Simulation summary

RhGa on AlN(0001)
functional: r²SCAN with HSE06 band edges
remark: this method failed its lab check
n-type barrier height: 1.95 eV
p-type barrier height: 3.66 eV

Bi(011̄5) on a BaHBr(001) substrate
functional: r²SCAN+rVV10 with HSE06 band edges
remark: this method failed a lab check: a barrier's change between two metals on one substrate
n-type barrier height: 1.97 eV
p-type barrier height: 2.11 eV

VIr on top of Ge(100)
functional: r²SCAN with HSE06 band edges
remark: this method failed its lab check
n-type barrier height: 0.39 eV
p-type barrier height: 0.27 eV

Pd(001)/GaAs(001) contact with an interfacial H interstitial, 1.56×10¹⁴ atoms/cm²
functional: r²SCAN
remark: an idealized interface; this method failed its lab check on Si and Ge
n-type Schottky barrier height: 0.55 eV
φB,p: 0.41 eV

Ru₂Si(001) on a RuSi(110) substrate
functional: r²SCAN+rVV10 with HSE06 band edges
remark: this method failed a lab check: a barrier's change between two metals on one substrate
n-type barrier height: 0.41 eV
p-type barrier height: 0.28 eV

Zr₃In on top of AlN(0001̄)
functional: r²SCAN with HSE06 band edges
remark: this method failed its lab check
n-type barrier height: 0.64 eV
p-type barrier height: 4.97 eV

Pd(111) on a BaWO₄(101) (scheelite type) substrate
functional: r²SCAN+rVV10 with HSE06 band edges
n-type barrier height: 3.10 eV

RuO₂ on top of AlN(0001̄)
functional: r²SCAN with HSE06 band edges
remark: this method failed its lab check
n-type barrier height: 3.90 eV
p-type barrier height: 1.71 eV

amorphous Ca0.9Hf0.1O1.1 on monolayer WS2
functional: r²SCAN with hybrid band edges
remark: a learned potential made the glass; this method failed its lab check
CBO (Ca₀.₉Hf₀.₁O₁.₁ relative to WS₂): 2.823 eV
VBO (hole barrier): 0.002 eV

Mo₃Ga on top of AlGaN₂(101̄0)
functional: r²SCAN with HSE06 band edges
remark: this method failed its lab check
n-type barrier height: 1.54 eV
p-type barrier height: 2.64 eV

Sc(0001) on a CaF₂(111) (fluorite type) substrate
functional: r²SCAN+rVV10 with HSE06 band edges
n-type barrier height: 1.95 eV

a-Hf₀.₉Mg₀.₁O₁.₉/4H-SiC gate stack
functional: r²SCAN with hybrid band edges
remark: a learned potential made the glass; this method failed a lab check: barrier for electrons
CBO (Hf₀.₉Mg₀.₁O₁.₉ relative to 4H-SiC): 0.747 eV

the interface of NiSi0.5Ge0.5(10-1) on Si0.5Ge0.5(111)
functional: HSE
remark: an idealized interface; the same calculation in r2SCAN failed its lab check
n-type Schottky barrier height: 0.48 eV
φB,p: 0.44 eV

Fm-3m NbN(100) on R-3m RbLaS2(10-14)
functional: r²SCAN+rVV10 with HSE06 band edges
remark: this method failed a lab check: a barrier's change between two metals on one substrate
n-type barrier height: 0.76 eV
p-type barrier height: 2.67 eV

P-6m2 NbN(10-12) on Fm-3m LaP(100)
functional: r²SCAN+rVV10 with HSE06 band edges
remark: this method failed a lab check: a barrier's change between two metals on one substrate
n-type barrier height: -0.41 eV
p-type barrier height: 0.49 eV

monolayer HfSe2 on Hf(0001)
functional: r²SCAN+rVV10 with HSE06 band edges
remark: this method failed a lab check: a barrier's change between two contacts, against spectra
n-type barrier height: 0.126 eV
p-type barrier height: 1.01 eV

Ru(0001) on a cubic ZrO₂(111) substrate
functional: r²SCAN+rVV10 with HSE06 band edges
remark: this method failed a lab check: a barrier's change between two metals on one substrate
n-type barrier height: 1.41 eV
p-type barrier height: 3.58 eV

LaTe on top of AlN(0001̄)
functional: r²SCAN with HSE06 band edges
remark: this method failed its lab check
n-type barrier height: 2.80 eV
p-type barrier height: 2.81 eV

Nb₅B₆(010) on a MgTe(101̄0) substrate
functional: r²SCAN+rVV10 with HSE06 band edges
remark: this method failed a lab check: a barrier's change between two metals on one substrate
n-type barrier height: 1.41 eV
p-type barrier height: 1.71 eV

CoSi₂(110) on a Li₃N(101̄0) substrate
functional: r²SCAN+rVV10 with HSE06 band edges
remark: this method failed a lab check: a barrier's change between two metals on one substrate
n-type barrier height: 1.49 eV
p-type barrier height: 0.51 eV

TiB₂ on top of InP(110)
functional: r²SCAN with HSE06 band edges
remark: this method failed a lab check: a barrier's change between two contacts on one III–V crystal; this method failed a lab check: a barrier's change between two nitrides or other such compounds on Si or Ge
n-type barrier height: 0.40 eV
p-type barrier height: 0.94 eV

Ag3In on Ge(111)
functional: r²SCAN with HSE06 band edges
remark: this method failed its lab check
n-type barrier height: 0.73 eV
p-type barrier height: -0.07 eV

K on top of diamond(110)
functional: r²SCAN with HSE06 band edges
remark: this method failed its lab check
n-type barrier height: 3.64 eV
p-type barrier height: 1.65 eV

PdSi on top of AlN(0001)
functional: r²SCAN with HSE06 band edges
remark: this method failed its lab check
n-type barrier height: 2.96 eV
p-type barrier height: 2.65 eV

VCoSi on AlGaN2(10-10)
functional: r²SCAN with HSE06 band edges
remark: this method failed its lab check
n-type barrier height: 1.63 eV
p-type barrier height: 2.55 eV

HfN on top of H-terminated diamond(100)
functional: r²SCAN with HSE06 band edges
remark: this method failed its lab check
n-type barrier height: 2.99 eV
p-type barrier height: 2.30 eV

In(101) on a PbWO₄(001) (scheelite type) substrate
functional: r²SCAN+rVV10 with HSE06 band edges
n-type barrier height: 0.91 eV

Ni₃Si(100) on a Cu₂WS₄(001) substrate
functional: r²SCAN+rVV10 with HSE06 band edges
remark: this method failed a lab check: a barrier's change between two metals on one substrate
n-type barrier height: 0.95 eV
p-type barrier height: 1.35 eV

Fm-3m NbN(100) on R3m BaTiO3(11-20)
functional: r²SCAN+rVV10 with HSE06 band edges
remark: this method failed a lab check: a barrier's change between two metals on one substrate
n-type barrier height: 0.21 eV
p-type barrier height: 3.46 eV

Ag₃Sn on top of GaAs(110)
functional: r²SCAN with HSE06 band edges
remark: this method failed its lab check
n-type barrier height: 0.80 eV
p-type barrier height: 0.42 eV

Al(111) on a ScPO₄(110) substrate
functional: r²SCAN+rVV10 with HSE06 band edges
remark: this method failed a lab check: a barrier's change between two metals on one substrate
n-type barrier height: 1.41 eV
p-type barrier height: 5.29 eV

Li(110) on MgO(001) (rock salt structure)
functional: r²SCAN+rVV10 with HSE06 band edges
n-type barrier height: 1.92 eV